Calculated properties

* an isolated pair of neutral Na and Rb atoms, lowest electronic state found, classical scattering by the repulsive part of the potential, by centre-of-mass energy: scalar-relativistic MP2 (remark: not checked against measurements) elastic momentum-transfer cross section Qm at 100 eV 3.44 Å², elastic momentum-transfer cross section Qm at 300 eV 1.88 Å², elastic momentum-transfer cross section Qm at 1000 eV 0.925 Å², elastic momentum-transfer cross section Qm at 3000 eV 0.416 Å²
* an isolated pair of neutral K and Fe atoms, lowest electronic state found, classical scattering by the repulsive part of the potential, by centre-of-mass energy: scalar-relativistic ωB97M-V (remark: not checked against measurements) elastic momentum-transfer cross section Qm at 100 eV 3.08 Å², elastic momentum-transfer cross section Qm at 300 eV 1.81 Å², elastic momentum-transfer cross section Qm at 1000 eV 0.966 Å², elastic momentum-transfer cross section Qm at 3000 eV 0.461 Å²
* an isolated pair of neutral As and Zr atoms, lowest electronic state found, classical scattering by the repulsive part of the potential, by centre-of-mass energy: scalar-relativistic ωB97M-V (remark: not checked against measurements) elastic momentum-transfer cross section Qm at 100 eV 4.54 Å², elastic momentum-transfer cross section Qm at 300 eV 2.78 Å², elastic momentum-transfer cross section Qm at 1000 eV 1.48 Å², elastic momentum-transfer cross section Qm at 3000 eV 0.789 Å²
* neutral Li atom interacting with a neutral Hf atom in vacuum, lowest electronic state found, classical scattering, repulsive part of the potential, vs. center-of-mass energy: scalar-relativistic MP2 (remark: not checked against measurements) elastic momentum-transfer cross section Qm at 100 eV 2.11 Å², elastic momentum-transfer cross section Qm at 300 eV 1.12 Å², elastic momentum-transfer cross section Qm at 1000 eV 0.505 Å², elastic momentum-transfer cross section Qm at 3000 eV 0.214 Å²
* neutral K atom interacting with a neutral Hg atom in vacuum, lowest electronic state found, classical scattering, repulsive part of the potential, vs. center-of-mass energy: scalar-relativistic Hartree-Fock (remark: not checked against measurements) elastic momentum-transfer cross section Qm at 100 eV 4.76 Å², elastic momentum-transfer cross section Qm at 300 eV 2.86 Å², elastic momentum-transfer cross section Qm at 1000 eV 1.55 Å², elastic momentum-transfer cross section Qm at 3000 eV 0.805 Å²
* neutral Se atom interacting with a neutral Rh atom in vacuum, lowest electronic state found, classical scattering, repulsive part of the potential, vs. center-of-mass energy: scalar-relativistic ωB97M-V (remark: not checked against measurements) elastic momentum-transfer cross section Qm at 100 eV 4.42 Å², elastic momentum-transfer cross section Qm at 300 eV 2.90 Å², elastic momentum-transfer cross section Qm at 1000 eV 1.59 Å², elastic momentum-transfer cross section Qm at 3000 eV 0.837 Å²
* an isolated pair of neutral H and V atoms, lowest electronic state found, classical scattering by the repulsive part of the potential, by centre-of-mass energy: scalar-relativistic LDA (remark: not checked against measurements) elastic momentum-transfer cross section Qm at 100 eV 0.782 Å², elastic momentum-transfer cross section Qm at 300 eV 0.354 Å², elastic momentum-transfer cross section Qm at 1000 eV 0.113 Å², elastic momentum-transfer cross section Qm at 3000 eV 0.0309 Å²
* neutral Nb atom interacting with a neutral Rh atom in vacuum, lowest electronic state found, classical scattering, repulsive part of the potential, vs. center-of-mass energy: scalar-relativistic MP2 (remark: not checked against measurements; less sure, as one determinant describes the pair poorly; far from CCSD(T), as second order isn't enough) elastic momentum-transfer cross section Qm at 100 eV 4.40 Å², elastic momentum-transfer cross section Qm at 300 eV 2.98 Å², elastic momentum-transfer cross section Qm at 1000 eV 1.77 Å², elastic momentum-transfer cross section Qm at 3000 eV 0.943 Å²
* an isolated pair of neutral Ge and W atoms, lowest electronic state found, classical scattering by the repulsive part of the potential, by centre-of-mass energy: scalar-relativistic LDA (remark: not checked against measurements) elastic momentum-transfer cross section Qm at 100 eV 4.53 Å², elastic momentum-transfer cross section Qm at 300 eV 2.92 Å², elastic momentum-transfer cross section Qm at 1000 eV 1.66 Å², elastic momentum-transfer cross section Qm at 3000 eV 0.937 Å²
* neutral Be atom interacting with a neutral Mo atom in vacuum, lowest electronic state found, classical scattering, repulsive part of the potential, vs. center-of-mass energy: scalar-relativistic CCSD(T) (remark: not checked against measurements) elastic momentum-transfer cross section Qm at 100 eV 2.21 Å², elastic momentum-transfer cross section Qm at 300 eV 1.20 Å², elastic momentum-transfer cross section Qm at 1000 eV 0.532 Å², elastic momentum-transfer cross section Qm at 3000 eV 0.216 Å²
* neutral Li atom interacting with a neutral As atom in vacuum, lowest electronic state found, classical scattering, repulsive part of the potential, vs. center-of-mass energy: scalar-relativistic ωB97M-V (remark: not checked against measurements) elastic momentum-transfer cross section Qm at 100 eV 1.69 Å², elastic momentum-transfer cross section Qm at 300 eV 0.873 Å², elastic momentum-transfer cross section Qm at 1000 eV 0.345 Å², elastic momentum-transfer cross section Qm at 3000 eV 0.130 Å²
* neutral Mg atom interacting with a neutral Ta atom in vacuum, lowest electronic state found, classical scattering, repulsive part of the potential, vs. center-of-mass energy: scalar-relativistic PBE0 (remark: not checked against measurements) elastic momentum-transfer cross section Qm at 100 eV 3.83 Å², elastic momentum-transfer cross section Qm at 300 eV 2.23 Å², elastic momentum-transfer cross section Qm at 1000 eV 1.14 Å², elastic momentum-transfer cross section Qm at 3000 eV 0.572 Å²
* neutral Fe atom interacting with a neutral Nb atom in vacuum, lowest electronic state found, classical scattering, repulsive part of the potential, vs. center-of-mass energy: scalar-relativistic LDA (remark: not checked against measurements) elastic momentum-transfer cross section Qm at 100 eV 3.44 Å², elastic momentum-transfer cross section Qm at 300 eV 2.29 Å², elastic momentum-transfer cross section Qm at 1000 eV 1.34 Å², elastic momentum-transfer cross section Qm at 3000 eV 0.704 Å²
* neutral Ba atom interacting with a neutral Bi atom in vacuum, lowest electronic state found, classical scattering, repulsive part of the potential, vs. center-of-mass energy: scalar-relativistic MP2 (remark: not checked against measurements) elastic momentum-transfer cross section Qm at 100 eV 6.79 Å², elastic momentum-transfer cross section Qm at 300 eV 4.27 Å², elastic momentum-transfer cross section Qm at 1000 eV 2.42 Å², elastic momentum-transfer cross section Qm at 3000 eV 1.34 Å²
* an isolated pair of neutral As and Mo atoms, lowest electronic state found, classical scattering by the repulsive part of the potential, by centre-of-mass energy: scalar-relativistic LDA (remark: not checked against measurements) elastic momentum-transfer cross section Qm at 100 eV 4.43 Å², elastic momentum-transfer cross section Qm at 300 eV 2.77 Å², elastic momentum-transfer cross section Qm at 1000 eV 1.49 Å², elastic momentum-transfer cross section Qm at 3000 eV 0.801 Å²
* neutral Ru atom interacting with a neutral Sb atom in vacuum, lowest electronic state found, classical scattering, repulsive part of the potential, vs. center-of-mass energy: scalar-relativistic ωB97M-V (remark: not checked against measurements) elastic momentum-transfer cross section Qm at 100 eV 5.35 Å², elastic momentum-transfer cross section Qm at 300 eV 3.45 Å², elastic momentum-transfer cross section Qm at 1000 eV 1.92 Å², elastic momentum-transfer cross section Qm at 3000 eV 1.05 Å²
* neutral F atom interacting with a neutral Cu atom in vacuum, lowest electronic state found, classical scattering, repulsive part of the potential, vs. center-of-mass energy: scalar-relativistic LDA (remark: not checked against measurements) elastic momentum-transfer cross section Qm at 100 eV 2.26 Å², elastic momentum-transfer cross section Qm at 300 eV 1.31 Å², elastic momentum-transfer cross section Qm at 1000 eV 0.642 Å², elastic momentum-transfer cross section Qm at 3000 eV 0.297 Å²
* an isolated pair of neutral H and Pd atoms, lowest electronic state found, classical scattering by the repulsive part of the potential, by centre-of-mass energy: scalar-relativistic MP2 (remark: not checked against measurements) elastic momentum-transfer cross section Qm at 100 eV 1.02 Å², elastic momentum-transfer cross section Qm at 300 eV 0.510 Å², elastic momentum-transfer cross section Qm at 1000 eV 0.185 Å², elastic momentum-transfer cross section Qm at 3000 eV 0.0588 Å²
* neutral As atom interacting with a neutral I atom in vacuum, lowest electronic state found, classical scattering, repulsive part of the potential, vs. center-of-mass energy: scalar-relativistic MP2 (remark: not checked against measurements) elastic momentum-transfer cross section Qm at 100 eV 5.03 Å², elastic momentum-transfer cross section Qm at 300 eV 3.12 Å²
* neutral Fe atom interacting with a neutral Te atom in vacuum, lowest electronic state found, classical scattering, repulsive part of the potential, vs. center-of-mass energy: scalar-relativistic ωB97M-V (remark: not checked against measurements) elastic momentum-transfer cross section Qm at 100 eV 4.48 Å², elastic momentum-transfer cross section Qm at 300 eV 2.81 Å², elastic momentum-transfer cross section Qm at 1000 eV 1.50 Å², elastic momentum-transfer cross section Qm at 3000 eV 0.791 Å²
* an isolated pair of neutral Ti and Re atoms, lowest electronic state found, classical scattering by the repulsive part of the potential, by centre-of-mass energy: scalar-relativistic MP2 (remark: not checked against measurements; less sure, as one determinant describes the pair poorly; far from CCSD(T), as second order isn't enough) elastic momentum-transfer cross section Qm at 100 eV 3.84 Å², elastic momentum-transfer cross section Qm at 300 eV 2.57 Å², elastic momentum-transfer cross section Qm at 1000 eV 1.49 Å², elastic momentum-transfer cross section Qm at 3000 eV 0.805 Å²
* neutral Be atom interacting with a neutral P atom in vacuum, lowest electronic state found, classical scattering, repulsive part of the potential, vs. center-of-mass energy: scalar-relativistic LDA (remark: not checked against measurements) elastic momentum-transfer cross section Qm at 100 eV 1.59 Å², elastic momentum-transfer cross section Qm at 300 eV 0.766 Å², elastic momentum-transfer cross section Qm at 1000 eV 0.298 Å², elastic momentum-transfer cross section Qm at 3000 eV 0.0967 Å²
* neutral I atom interacting with a neutral W atom in vacuum, lowest electronic state found, classical scattering, repulsive part of the potential, vs. center-of-mass energy: scalar-relativistic MP2 (remark: not checked against measurements) elastic momentum-transfer cross section Qm at 100 eV 5.81 Å², elastic momentum-transfer cross section Qm at 300 eV 3.75 Å², elastic momentum-transfer cross section Qm at 1000 eV 2.13 Å²
* neutral Li atom interacting with a neutral Nb atom in vacuum, lowest electronic state found, classical scattering, repulsive part of the potential, vs. center-of-mass energy: scalar-relativistic Hartree-Fock (remark: not checked against measurements) elastic momentum-transfer cross section Qm at 100 eV 2.05 Å², elastic momentum-transfer cross section Qm at 300 eV 1.04 Å², elastic momentum-transfer cross section Qm at 1000 eV 0.440 Å², elastic momentum-transfer cross section Qm at 3000 eV 0.164 Å²